formula	symmetry	functional	calculated bandgap energy [eV]
AlGa7Se5S3	P3m1, No. 156	HSE06+D3	2.11